Task: estimate the LAK on r²SCAN geometries result for F-43m 3C-SiC with O impurities filling 3.12% of the Si sites (N_O = 1.5×10²¹ cm⁻³) (periodic array of neutral dopants, at the undoped r2SCAN lattice, site symmetry mm2, no spin-orbit coupling) (remark: not checked against measurements; other states lie between the host-like edges).
Answer: calculated lowest unoccupied minus highest occupied band energy in the doped supercell over the k-point set 0.988 eV